First-principles data

r²SCAN+rVV10 with HSE06 band edges predicts that a Se antisite on the Cd site in ordered CdTe0.5Se0.5 (space group No. 122) (in the growth that favours it most) (remark: further charges may be stable) has an energy of formation for net charge +2 with the electron chemical potential at the VBM of 1.66 eV, an energy of formation for net charge +1 with the electron chemical potential at the VBM of 1.71 eV, an energy of formation for net charge 0 with the electron chemical potential at the VBM of 1.94 eV, an energy of formation for net charge -1 with the electron chemical potential at the VBM of 3.29 eV and an energy of formation for net charge -2 with the electron chemical potential at the VBM of 4.59 eV.

hybrid DFT (HSE06) predicts that the Mg-F pair (Mg_Si–F_O) in low quartz (silica) (remark: the host may rearrange around F_O–Mg_Si(+2); the host may rearrange around F_O–Mg_Si(+1)) has a double donor level (+1/+2) above Ev of 0.49 eV and a double donor level (+1/+2) below Ec of 7.29 eV.

DFT (r2SCAN) gives the (01-15) surface of BaCa2V2O8 (space group R-3) (ending in O over O and O, from the bulk band edges) a conduction band minimum below the vacuum level of 3.3 eV.

r²SCAN with HSE06 band edges predicts that Cl on O's site in Zr2WO4(PO4)2 (space group Pbcn) (site 8d at 0.15 0.04 0.93) has a donor level (0/+1) above Ev of 3.75 eV and a donor ionization energy (0/+1) of 1.52 eV.